First-principles data

monoclinic zirconia, carbon substitutional on oxygen neighboring a gallium substitutional on zirconium, in its lowest form at each charge / r2SCAN meta-GGA (remark: the supercell may bias an open shell's anisotropy; not checked against measurements) / lowest principal value of the elastic dipole (positive if it expands the crystal) (charge +2, Fermi level at the valence band top) -3.1 eV / middle principal value of the elastic dipole (positive if it expands the crystal) (charge +2, Fermi level at the valence band top) 3.9 eV / highest principal value of the elastic dipole (positive if it expands the crystal) (charge +2, Fermi level at the valence band top) 8.4 eV
amorphous In-Ga mixed oxide with a molar In-to-Ga ratio of 1:1, In atom (bonded to 5 O; to 6 O without the defect; 3.44 Å from the defect) at an O vacancy with one H 3.4 Å away (charge -1; as H on metal; the missing O was bonded to 3 In and 1 Ga; the metals nearest to the vacant site are In at 1.5 Å, In at 2.0 Å, Ga at 2.2 Å, In at 3.3 Å and Ga at 3.6 Å) / r2SCAN meta-GGA (remark: such values missed their lab check, which had only other elements; a learned potential made the glass; metals trap two of the electrons, and in HSE06 such forms are almost never as stable as charge +1) / quadrupole coupling C_Q of ¹¹⁵In 311 MHz / field-gradient asymmetry η 0.68
TiAlN2 [I4_1/amd], rhodium substitutional on titanium, an ordered alloy / optB86b-vdW on r2SCAN geometries (remark: not checked against measurements) / solution energy (against bulk Rh and bulk Ti) 5.15 eV
monolayer MgBr2 on monolayer HfSe2 (parallel, AbC AbC → AbC BcA sliding), sites lettered from the bottom, anions in capitals, strained to a common lattice / optB86b-vdW (remark: not checked against measurements) / lattice constant 3.763 Å / change in the electrostatic potential step (vacuum above minus below) -51.1 mV / switchable 2D polarization (half the magnitude of the change in the vertical dipole per area) 0.226 pC/m
surface reaction (CH3)2NNH2* → CH3N(CH2)NH2* + H* over Ru(0001) in the presence of 2.5 adsorbed acac groups per nm², 1.59 nm² cell, acac: acetylacetonate / optB88-vdW//rev-vdW-DF2 (remark: the same calculation in rev-vdW-DF2 missed its lab check on clean surfaces' barriers; the clean surface's cell may differ in width) / energy of the transition state less that on the clean surface, both relative to the gas 0.39 eV
CF3CO/Rh(100) adsorption system / optB88-vdW//rev-vdW-DF2 (remark: the same calculation in rev-vdW-DF2 missed its lab check) / formation energy (against H2O(g), CH4(g), HF(g) and H2(g)) 3.02 eV
(100) surface of Si0.5Ge0.5 in the 2×1 reconstruction with one Cl at each end of every dimer, etch step (*Ge)GeCl3 → *GeCl + GeCl2(g) (GeCl2 leaving; once the site has reacted with 2 HCl), at the Ge that starts bonded to Cl at 2.15, Cl at 2.15, Cl at 2.16 and Ge at 2.49 Å, whose 2.15 Å bond breaks, whose 2.49 Å bond breaks, 1.22 nm² cell / rev-vdW-DF2//r2SCAN+rVV10 (remark: r2SCAN+rVV10 missed its lab check on desorption; includes the strain of a crowded layer; may include the relief of strain in an etched pit; one random arrangement of the alloy) / reaction energy (to the separated products) 0.31 eV / desorption energy of the gaseous product 0.39 eV
Ir(111), with a quarter layer of O in fcc hollows (2×2), band of the rock of CH3 bonded to C (mixed with the C-C stretch of CH3 bonded to C; one mode per cell) at the reacting site after the step Ru(EtCp)2 → C14H17Ru* + H* (Ru(EtCp)2 dissociates at a C-H bond of an ethyl's CH3), 1.0 nm² cell / DFT (PBEsol) (remark: such values missed their lab check in r2SCAN+rVV10; the product may have lower forms) / harmonic wavenumber 1053 cm-1
slab of hexagonal wurtzite Al0.67Sc0.33N(0001) in contact on both sides with the (0001) surface of short-circuited ruthenium electrodes, 8 cation planes thick, ordered alloy with zigzag chains of the rarer cation, hcp Ru strained to fit the film, abrupt single-domain model, with 1/3 N added for each outermost cation at its top interface, polarized toward the top interface / PBEsol with a finer k-mesh on r2SCAN+rVV10 geometries (remark: not checked against measurements; includes any change in the interface's reconstruction) / energy change from the stoichiometric interface (relative to N2 at 0 K, uncorrected) -1.14 eV per N added
4H-silicon carbide, chlorine substitutional on carbon neighboring a phosphorus substitutional on silicon, 4H polytype, charge +2, Cs symmetry / RPBE at r2SCAN's lattice / mean distance from P to 3 C neighbours (for the defect's P) 1.807 Å
Rh(C2H3N3)(H2O)5³⁺ (aq), octahedral, singlet, ligand bound by 1 ring N, protonated at ring N; ligand, in any protonation state: 1,2,4-triazole / ωB97M-V/SMD//B3LYP-D4 with no outer waters / intrinsic atomic orbital charge on Rh 1.39 e / intrinsic atomic orbital charge on the 1,2,4-triazole ligand 0.42 e / mean intrinsic atomic orbital charge per water ligand 0.24 e / intrinsic atomic orbital charge on the most positive H 0.456 e
amorphous In-Zn mixed oxide with a molar In-to-Zn ratio of 1:3, O atom (neighbours Zn at 2.01 Å (which has 4 O), Zn at 2.01 Å (5 O), In at 2.09 Å (5 O), Zn at 2.10 Å (4 O)), defect-free, quenched sample 6 / r2SCAN meta-GGA (remark: not checked against measurements; a learned potential made the glass) / initial-state O 1s binding-energy shift (relative to its element's mean in the defect-free film) 0.12 eV
unfunctionalized (10-10) face of ZnO in the wurtzite structure, surface O atom (bonded to Zn, and to Si of the adsorbate; 0.6 Å above the adsorbate-free surface's top heavy atom) beside the adsorbed product of the step SiCl3* → SiCl2* + Cl* (earlier: Si2Cl6 dissociates at its bond to SiCl3; SiCl3 = trichlorosilyl), coverage 0.75 per nm² / HSE06 ΔSCF on r2SCAN+rVV10 geometries (remark: its lab check passed, but had no case like this; the product may have lower forms) / core-level O 1s binding energy (from the vacuum level of the adsorbate-free surface, calibrated to one measured line) 535.90 eV / core-level O 1s binding-energy shift (relative to the substrate's own line) 0.53 eV
a regular Sn-O bond near the interface of amorphous SiO2 on rutile SnO2(101), 0.8 Å into the rutile SnO2 from interface 1, total charge 0, reaction: Sn-O + H2 → Sn-H + H-O / r2SCAN meta-GGA (remark: one path at one site in one model; the bonds that change differ from those named; not checked against measurements) / forward barrier 0.68 eV / reverse barrier 1.54 eV / reaction energy (final less initial state) -0.86 eV
(0001) surface of AlN with three fluorine atoms for every four outermost aluminum atoms, surface Al atom (bonded to F and 3 N; 1.7 Å below the adsorbate-free surface's top heavy atom; one of 3 alike) beside intact adsorbed ZnEt2, coverage 1.00 per nm² / r2SCAN on r2SCAN+rVV10 geometries (remark: the slab has an unscreened polarization field; at best metastable, as a reacted form is lower; a bond of the surface opens) / Bader charge of Al (ground state) 2.43 e / Bader charge of Al (with the core hole, counting its charge) 2.78 e / range of the initial-state Al 2p3/2 shifts over the like atoms (highest less lowest) 0.24 eV
amorphous SiO2 grafted with 4.1 Si-CH3 per nm², one impact of a neutral 25 eV Kr atom, incident along the normal, aimed at a point 0.1 Å from the highest Si atom, on a line that passes 1.28 Å from H 1.7 Å above the top and 1.40 Å from C 0.8 Å above the top, slab at 0 K, depths below the host's highest atom, negative above it / r2SCAN molecular dynamics (remark: one trajectory, not a mean; a learned potential made the glass) / distance from the projectile to its nearest atom (at 1.3 fs) 3.11 Å / distance from the projectile to its nearest atom (at 10.3 fs) 2.51 Å / distance from the projectile to its nearest atom (at 19.3 fs) 2.09 Å / distance from the projectile to its nearest atom (at 28.3 fs) 2.20 Å / distance from the projectile to its nearest atom (at 37.3 fs) 2.23 Å / distance from the projectile to its nearest atom (at 47.8 fs) 1.84 Å
GaN(0001), with OH on three in four of the top Ga atoms and H2O on the rest, reaction O-H* + TiCl4 → O-TiCl3* + HCl (first ligand exchange), 1.05 nm² cell / rev-vdW-DF2//r2SCAN+rVV10 (remark: not checked against measurements; other bonds change too; the polar slab has an unscreened field) / adsorption energy before reaction (negative if bound) -1.27 eV / reaction energy (from the separated reactants to the separated products) -0.75 eV / reaction energy (from the separated reactants to the adsorbed products, before desorption) -1.32 eV / desorption energy of the gaseous product 0.57 eV
amorphous In-Ga mixed oxide with a molar In-to-Ga ratio of 3:1, O atom (bonded to 3 In; 2.75 Å from the defect) at an O vacancy holding two H (charge 0; as two H on metals; the missing O was bonded to 4 In; nearest metals In at 2.2 Å, In at 2.2 Å, In at 2.2 Å, In at 2.4 Å and In at 3.7 Å) / LAK on r2SCAN geometries (remark: such values missed their lab check; a learned potential made the glass) / quadrupole coupling C_Q of ¹⁷O 4.91 MHz
layered hexagonal phase of AlN containing magnesium at 8.33% and zirconium at 8.33% of the cation sites, constrained to stay flat, clamped to the wurtzite phase's (0001) plane at +1% biaxial strain, one quasi-random Al40Mg4Zr4N48 cell / r2SCAN+rVV10 / mean Bader charge of Al 2.52 e / mean Bader charge of Mg 1.70 e / mean Bader charge of Zr 2.29 e / mean Bader charge of N -2.43 e
glassy Ga2O3, O atom (bonded to 3 Ga; 2.98 Å from the defect) at interstitial H (charge -1; as H on metal; nearest metals Ga at 1.7 Å, Ga at 1.8 Å, Ga at 2.6 Å, Ga at 2.9 Å and Ga at 3.2 Å) / LAK on r2SCAN geometries (remark: such values missed their lab check; a learned potential made the glass; usually not the lowest form at this charge) / quadrupole coupling C_Q of ¹⁷O 6.55 MHz
Ge(111), with one H on each top Ge atom, etch step (*Ge)3GeH + CF3(g) → (*Ge)3Ge• + CHF3(g) (CF3• taking H), 1.25 nm² cell / HSE06-D3(BJ)//r2SCAN+rVV10 (remark: this method missed its lab check on barriers; no saddle was found; semilocal DFT tends to lower or remove radicals' barriers; the barrier from the intact adsorbed state is unknown) / overall barrier (largest rise from any state to a later one, desorption included) 0.16 eV
amorphous InGaZnO_x (In/Ga/Zn molar ratio 1/2/1), In atom (bonded to 5 O at 2.08 to 2.19 Å), defect-free, quenched sample 5 / r2SCAN with semicore states (remark: such values missed their lab check, which had only other elements; a learned potential made the glass) / quadrupole coupling C_Q of ¹¹⁵In 300 MHz
amorphous InGaZnO_x (In/Ga/Zn molar ratio 2/1/3), O atom (bonded to 2 In and 2 Zn; 3.03 Å from the defect) at an O vacancy (charge 0; the missing O was bonded to 2 In and 1 Zn; nearest metals Zn at 1.3 Å, In at 2.1 Å, In at 2.2 Å, Ga at 2.9 Å and Ga at 3.0 Å) / r2SCAN meta-GGA (remark: not checked against measurements; a learned potential made the glass; with the core hole its sign may differ) / initial-state O 1s binding-energy shift (relative to its element's mean in the defect-free film) -0.13 eV / initial-state O 1s binding-energy shift (relative to the same atom without the defect) -0.05 eV
hydrogen interstitial defect in amorphous In-Ga-Zn oxide of metal composition In:Ga:Zn = 1:4:1, 174-atom sample no. 2, Fermi level at the conduction band minimum, against ½H2 / HISS (remark: a learned potential made the glass; not checked against measurements) / formation energy at the most stable site (charge +1) -0.31 eV
OH-terminated bixbyite In2O3(111) with a bridging OH density of 3.4 nm⁻², surface In atom (bonded to 5 O; 1.5 Å below the adsorbate-free surface's top heavy atom) beside the adsorbed product of the step O-H* + MgCp2 → O-Mg(C5H5)* + CpH, coverage 0.56 per nm² / HSE06 ΔSCF on r2SCAN+rVV10 geometries (remark: its lab check passed, but had no case like this; the product may have lower forms) / core-level In 3d5/2 binding-energy shift (relative to the substrate's own line) 0.56 eV
Si(110), with one H on each top Si atom, etch step (*Si)(*SiH)2Si• + COF2(g) → (*Si)(*SiH)2SiF + COF(g) (the dangling bond taking F from COF2), 1.25 nm² cell / r2SCAN+rVV10 / Si-F distance at the transition state (a bond that the reaction forms) 2.10 Å / F-C distance at the transition state (a bond that the reaction breaks) 1.54 Å / lower bound on the transition state's imaginary frequency 672 cm-1
gaseous SiH3(StBu), name: (tert-butanethiolato)silane / G0W0@ωB97X-D3(BJ)//ωB97X-D3(BJ) / binding energy of occupied level 1 (counted from the highest, with levels of like energy grouped) 9.1 eV / binding energy of occupied level 2 (counted from the highest, with levels of like energy grouped) 10.7 eV / binding energy of occupied level 3 (counted from the highest, with levels of like energy grouped) 11.5 eV / binding energy of occupied level 4 (counted from the highest, with levels of like energy grouped) 12.4 eV / binding energy of occupied level 5 (counted from the highest, with levels of like energy grouped) 12.6 eV / binding energy of occupied level 6 (counted from the highest, with levels of like energy grouped) 12.9 eV
heavily zinc-doped 3C-SiC (F-43m, doping concentration 3.0×10²¹ cm⁻³, 6.25% C-site substitution), periodic array of neutral dopants, at the undoped r2SCAN lattice, no spin-orbit coupling / r2SCAN meta-GGA (remark: not checked against measurements) / shift on doping of the lowest level into which the conduction band edge splits (minority spin) -0.119 eV / spectral weight of the lowest level into which the conduction band edge splits (minority spin) 28 % / shift on doping of the second-lowest level into which the conduction band edge splits (minority spin) 0.356 eV / spectral weight of the second-lowest level into which the conduction band edge splits (minority spin) 63 %
[Cr(C2H5O7P2)(H2O)4] dissolved in water, octahedral, quartet, ligand bound by 2 phosphoryl O, protonated at alcohol O and phosphoryl O; ligand, in any protonation state: 1-hydroxyethane-1,1-diphosphonate / B3LYP-D4/C-PCM with no outer waters / shortest bond length from Cr to the ligand's phosphoryl O 1.910 Å / longest bond length from Cr to the ligand's phosphoryl O 1.940 Å / shortest bond length from Cr to water 2.010 Å / longest bond length from Cr to water 2.056 Å
alpha-quartz germanium dioxide [P3_121], aluminum substitutional on germanium neighboring a nitrogen substitutional on oxygen, charge +1, spin 1/2, about C1 symmetry, nucleus: Ge with 3 O at 1.72 to 1.77 Å and 1 N at 1.92 Å, 1.92 Å from the atom with the most spin / PBEsol on HSE06 geometries / quadrupole coupling eQVzz/h of ⁷³Ge 28.1 MHz / net spin on the atom (in its Voronoi cell) 0.008 electrons
the gas-phase ligand exchange SnH(CH3)3 + BH3 → SnH2(CH3)2 + BH2CH3 / r2SCAN-D4//ωB97X-D3(BJ) (remark: not checked against measurements) / reaction enthalpy at 298 K -36.6 kJ/mol
OH-terminated amorphous InGaZnO4 (6.9 OH nm⁻²), band of the bend of OH bonded to two Zn (mixed with the bend of OH bonded to Ga; bend of OH bonded to Al and In; the higher in wavenumber of 2 such; one mode per cell) at the reacting site before the step O-H* + O-AlCl2* → (O)2AlCl* + HCl (earlier: AlCl3 monomer binds at O-H and loses Cl as HCl), 1.2 nm² cell / r2SCAN+rVV10 (remark: not checked against measurements; one small patch, and a learned potential made the glass; other bonds also changed, which the equation doesn't show) / infrared intensity (per cell, field normal to the surface) 3.1 km/mol